Simulation summary

NbW2S5Te (Cm, monoclinic), -1.5% (010) biaxial strain by GFN1-xTB (tight binding) => volume 16.9 Å³/atom
Sr2RhPtSi2 (P-4m2, tetragonal) by PBEsol => formation energy -0.80 eV/atom
Sc3Mn2Ag (P4/mmm, tetragonal) by PBEsol => transverse speed of sound in a polycrystal 2.545 km/s, elastic Debye temperature 330.4 K
Li10SiP2Se12 (P42mc), +1% uniaxial strain along [100] by HISS => calculated band gap 2.87 eV
Pt5S (C2/m, monoclinic) by WC => formation energy 0.06 eV/atom
BaCuSO6 (P312, trigonal) by GAM => density of states within about 0.2 eV of the Fermi level 0.522 states/eV per atom, spin polarisation near the Fermi level 85.82 %, largest spin moment on one atom 0.264 μB
RuRhCo2Al4 (I4/mmm, tetragonal), -0.75% (001) biaxial strain by SevenNet-l3i5 (machine-learned potential) => energy relative to the unstrained cell 1.229 meV/atom, mean in-plane stress, positive in tension -2.091 GPa
MoPtGe (Pnma, orthorhombic) by HSE06 => formation energy -0.25 eV/atom